First-principles data

With DFT-r2SCAN, we obtain for NH$_4$HF$_2$ (Pmna) a r2SCAN gap without the coupling of 7.81 eV. Calculations on C16H24N6O22 (P-1) with DFT-r2SCAN yield a r2SCAN gap without the coupling of 2.76 eV. With DFT-r2SCAN, we obtain for CaWO$_4$ (calcium tungstate) (P2/c) a r2SCAN gap without the coupling of 3.86 eV. Calculations on Ca5Sn2Te2 (Cmce) with DFT-r2SCAN yield a r2SCAN gap without the coupling of 1.05 eV. With DFT-r2SCAN, we obtain for C$_6$H$_4$Ag$_2$N$_2$O$_5$ (P2$_1$/c) a r2SCAN gap without the coupling of 1.65 eV. Calculations on Ag$_3$(SO$_4$)F (P-43m) with DFT-r2SCAN yield a r2SCAN gap without the coupling of 1.22 eV. Calculations on Ba$_3$Hf$_2$ZrO$_9$ (P-3m1) with DFT-r2SCAN yield a r2SCAN gap without the coupling of 4.01 eV. Calculations on HgVO$_3$ (P-1) with DFT-r2SCAN yield a r2SCAN gap without the coupling of 2.07 eV. Calculations on Rb$_2$KAl$_3$F$_{12}$ (R-3m) with DFT-r2SCAN yield a r2SCAN gap without the coupling of 7.91 eV. Calculations on RbSb$_2$Se$_4$ (P-1) with DFT-r2SCAN yield a r2SCAN gap without the coupling of 1.24 eV. Calculations on RbAg2ZnF5 (Immm) with DFT-r2SCAN yield a r2SCAN gap without the coupling of 1.97 eV. With DFT-r2SCAN, we obtain for Y$_2$MgF$_8$ (C2/m) a r2SCAN gap without the coupling of 8.19 eV. With DFT-r2SCAN, we obtain for SrGa$_2$I$_4$ (C2/m) a r2SCAN gap without the coupling of 2.68 eV. With DFT-r2SCAN, we obtain for NaGaSiF$_6$ (P312) a r2SCAN gap without the coupling of 5.36 eV. Calculations on ZnAu$_2$Br$_4$ (I-42m) with DFT-r2SCAN yield a r2SCAN gap without the coupling of 1.05 eV. Calculations on K$_2$PdP$_2$S$_6$ (Pnma) with DFT-r2SCAN yield a r2SCAN gap without the coupling of 1.42 eV. With DFT-r2SCAN, we obtain for CsRbCa$_2$Sb$_2$ (P4mm) a r2SCAN gap without the coupling of 2.03 eV. Calculations on Cs$_5$BiMo$_4$O$_{16}$ (C2/c) with DFT-r2SCAN yield a r2SCAN gap without the coupling of 4.03 eV. With DFT-r2SCAN, we obtain for K2TaF7 (Pnma) a r2SCAN gap without the coupling of 6.33 eV. With DFT-r2SCAN, we obtain for C$_8$H$_{14}$K$_2$O$_{12}$ (P2$_1$/c) a r2SCAN gap without the coupling of 4.86 eV. Calculations on Ca$_2$GaSbSe$_5$ (Cmc2$_1$) with DFT-r2SCAN yield a r2SCAN gap without the coupling of 1.07 eV. With DFT-r2SCAN, we obtain for RbHSO$_4$ (rubidium hydrogen sulfate) (Pc) a r2SCAN gap without the coupling of 6.22 eV. Calculations on RbAsF$_4$ (P2$_1$) with DFT-r2SCAN yield a r2SCAN gap without the coupling of 5.20 eV. With DFT-r2SCAN, we obtain for CdP2O6 (Pbca) a r2SCAN gap without the coupling of 4.85 eV.